First-principles data

compound  space group  method  result
rutile-type NiF2  -  r2SCAN+U  average phonon frequency of the Ni atoms 238 cm^-1; average phonon frequency of the F atoms 319 cm^-1
NiHfF6  R-3  r2SCAN+U  average phonon frequency of the Ni atoms 239 cm^-1; average phonon frequency of the Hf atoms 165 cm^-1; average phonon frequency of the F atoms 301 cm^-1
monoclinic Ho2HgO4  C2/m  DFT-r2SCAN  average phonon frequency of the Ho atoms 140 cm^-1; average phonon frequency of the Hg atoms 104 cm^-1; average phonon frequency of the O atoms 412 cm^-1
orthorhombic ScPoBr  Pmmn  r2SCAN+rVV10  average phonon frequency of the Sc atoms 180 cm^-1; average phonon frequency of the Po atoms 77 cm^-1; average phonon frequency of the Br atoms 100 cm^-1